We ran r2SCAN+rVV10 on Mo_Cr (site 1 of 2) in AgBiCr₂O₈ [I4̄, no. 82] (substituted fraction x = 1/8) and found that its energy of substitution is -1.31 eV.
We ran HSE on the (0 0 1) facet of PdAu₂Sn₂ [C2/c, no. 15] (d_slab = 9.8 Å) and found that its theoretical electronic band gap is 0.00 eV.
We ran r²SCAN on Mn substituting for Ta in TaTe4 [C2/c] (1 in 6) and found that its total magnetic moment per cell is 3.927 μB and its maximum local spin moment is 3.824 μB.
When the (0 1 0) facet of MgPd₃P [P2₁/m, no. 11] (d_slab = 7.8 Å) is calculated with GGA-PBEsol, the workfunction is 4.54 eV.
We ran DFT-LDA on the (112̄0) facet of Ba₂TlPCl₂ [P6̄m2, no. 187] (d_slab = 6.6 Å) and found that its ionization potential is 2.96 eV.
We ran r2SCAN+D3(BJ) on VSe₂ [P6̄m2, no. 187] and found that its theoretical electronic band gap is 0.19 eV.
When LiAuH₂ [R3̄m, no. 166] is calculated with HSE, the electron band mass is 0.12 m_0.
We ran HSE on Ga₂Al₁₀SiAs₅Sb₆ [Cm, no. 8] (two solute atoms near each other) and found that its theoretical widest DOS gap near the Fermi level EF is 0.870 eV and its theoretical gap between the highest occupied and lowest unoccupied levels is 0.000 eV.
When a neutral B interstitial in Ir7In [Fm-3m] (32-atom cell, Ir-rich) is calculated with HSE (remark: doubtful: it includes the strain energy of another functional's geometry), the energy of formation is 0.54 eV.
We ran HISS on the (001) surface of GeTe [P4/m] (9.9 Å film) and found that its ionization potential is 5.59 eV.
We ran DFT-LDA on AlGaIn₆N₆As₂ [Cm, no. 8] and found that its density of states within about 0.4 eV of the Fermi energy is 0.096 states/eV per atom.
We ran r²SCAN on the (1 1 0) facet of Fe₂Ir₃Zn [P4/mmm, no. 123] (d_slab = 5.7 Å) (remark: doubtful: it includes the strain energy of another functional's geometry) and found that its specific surface energy is 2.39 J m-2.
When neutral V_Te (site 2 of 4) in InSbSTe₂ [P1, no. 1] (30 atoms per supercell) is calculated with B3PW91, the theoretical widest DOS gap near the Fermi level EF is 1.256 eV and the theoretical gap between the highest occupied and lowest unoccupied levels is 1.256 eV.
When the (11-20) surface of CdGaAsS [R3m] (12.1 Å film) is calculated with MS-B86bl, the CBM depth below vacuum is 3.81 eV.
When Si_Sn (next to 1 Bi and 5 Sb) in Sn₅BiSb₄ [Fmmm, no. 69] (substituted fraction x = 1/15) is calculated with PET-MAD-S 1.6 (machine-learned potential) (remark: doubtful: it relaxed to a cell whose proportions differ from the given one's by over 8%), the energy of substitution is 0.29 eV.
When the (0 1 0) facet of Fe₂Nb₂O₇ [C2/m, no. 12] (d_slab = 4.0 Å) is calculated with GGA-PBEsol, the ionization potential is 5.16 eV.
We ran WC on Ru₂NiCu [P4/mmm, no. 123] and found that its density of states within about 0.4 eV of the Fermi energy is 1.278 states/eV per atom.
When the (1 1 0) facet of TiCoNiCu [P4mm, no. 99] (d_slab = 4.2 Å) is calculated with GGA-PBEsol (remark: doubtful: the average over energy may be far from the value at the Fermi level itself, and can even change the other way), the density of states within about 0.2 eV of the Fermi energy is 0.988 states/eV per atom.
We ran HSEsol on Y6PdNi [Pmc21] and found that its theoretical gap between the highest occupied and lowest unoccupied levels is 0.000 eV.
We ran r²SCAN on RbK₂I₃ [P3̄m1, no. 164] and found that its electron band mass is 0.34 m_0.
We ran BEEF-vdW on Co_Ni in NiZrGeAs [P4/nmm, no. 129] (substituted fraction x = 1/8) and found that its density of states within about 0.4 eV of the Fermi energy is 0.566 states/eV per atom, its spin polarization near the Fermi level is -11.14 %, its total magnetic moment per cell is 2.818 μB and its maximum local spin moment is 1.168 μB.
When Mn₄CrSe₈ [R3̄m, no. 166] is calculated with HSE, the maximum local spin moment is 4.356 μB.
When Bi substituting for Al (next to 6 Al and 8 Ru) in Ru2Al3 [I4/mmm] (1 in 15) is calculated with optB88-vdW, the density of states within about 0.4 eV of the Fermi energy is 0.250 states/eV per atom.
When the (0 0 1) facet of WCr₂ [I4/mmm, no. 139] (d_slab = 4.4 Å) is calculated with GGA-PBEsol, the theoretical electronic band gap is 0.00 eV.